Simulation summary

- SiO2 on Si3N4, interstitial O (charge +1; spin moment 1 μB; 2.9 Å into the amorphous Si3N4 from the interface; nearest its centre are O at 0.0 Å, Si at 1.6 Å and Si at 1.6 Å) in a stack: PBEsol on HSE06 geometries (remark: atoms' shifts narrowly missed their lab check; one small model of the interface; atoms move off their sites) defect-induced initial-state Si 2p binding-energy shift for one atom 1.6 Å from the defect center (lower-valued of 2 site types at that distance) 0.55 eV, initial-state Si 2p BE shift due to the defect for the atom with the higher of 2 distinct values 1.6 Å from its center 0.70 eV, defect-induced initial-state N 1s binding-energy shift for one atom 2.6 Å from the defect center (lower-valued of 2 site types at that distance) 0.17 eV, initial-state N 1s BE shift due to the defect for the atom with the higher of 2 distinct values 2.6 Å from its center 3.01 eV, initial-state N 1s BE shift due to the defect for the atom with the 3rd highest of 3 distinct values 2.7 Å from its center 0.32 eV, mean defect-induced initial-state ΔE_B(N 1s) over 2 atoms 2.7 Å from the defect's centre (2nd highest of 3 groups there) 0.46 eV
- SiO2 on (001)-oriented Si0.5Ge0.5 strained to match the silicon lattice, Si dangling bond (backed by two Si and one Ge, a model of the Pb1 centre) (charge 0; spin moment 1 μB; 1.0 Å into the Si0.5Ge0.5 from the interface; nearest its centre are Si at 0.0 Å, Si at 2.3 Å and Si at 2.3 Å) in a stack: PBEsol on HSE06 geometries (remark: atoms' shifts narrowly missed their lab check; one small model of the interface; the alloy is an ordered stand-in) defect-induced Si 2p BE shift in the initial-state approximation (one atom, 4.0 Å from the defect center) 0.00 eV, defect-induced Ge 2p BE shift in the initial-state approximation (one atom, 4.0 Å from the defect center) -0.01 eV
- SiO2 on Si(001) under 1.5% biaxial compression, Si vacancy (charge -2; 2.1 Å into the Si from the interface; nearest its centre are Si at 1.4 Å, Si at 2.1 Å and Si at 2.1 Å) in a stack: PBEsol on HSE06 geometries (remark: atoms' shifts narrowly missed their lab check; one small model of the interface) initial-state Si 2p BE shift due to the defect for the atom with the higher of 2 distinct values 3.9 Å from its center -0.66 eV, initial-state Si 2p BE shift due to the defect for the atom with the 3rd highest of 3 distinct values 4.0 Å from its center -0.80 eV, defect-induced Si 2p BE shift without final-state effects (one atom 4.0 Å from the defect center, 2nd highest signed value of the 3 site types there) -0.72 eV, initial-state contribution to the defect-induced Si 2p binding-energy shift ΔE_B of an individual atom 4.0 Å from the defect center (algebraically largest of 3 distinct shifts at that distance) -0.50 eV
- HfO2/SiO2 on Si0.5Ge0.5(001) strained to Si, Si dangling bond (backed by one Ge, one O and one Si) (charge 0; spin moment 1 μB; 0.4 Å into the Si0.5Ge0.5 from the Si0.5Ge0.5/SiO2 interface at the channel's lower face; nearest its centre are Si at 0.0 Å, O at 1.6 Å and Si at 2.3 Å) in a stack: PBEsol on HSE06 geometries (remark: atoms' shifts narrowly missed their lab check; one small model of the interface; the alloy is an ordered stand-in) defect-induced Si 2p BE shift in the initial-state approximation (one atom, 0.0 Å from the defect center) 0.04 eV, defect-induced O 1s BE shift in the initial-state approximation (one atom, 1.6 Å from the defect center) 0.07 eV, defect-induced Si 2p BE shift in the initial-state approximation (one atom, 2.3 Å from the defect center) 0.05 eV, defect-induced Ge 2p BE shift in the initial-state approximation (one atom, 2.4 Å from the defect center) 0.01 eV, defect-induced Si 2p BE shift in the initial-state approximation (one atom, 3.2 Å from the defect center) 0.01 eV, defect-induced Ge 2p BE shift in the initial-state approximation (one atom, 3.7 Å from the defect center) 0.01 eV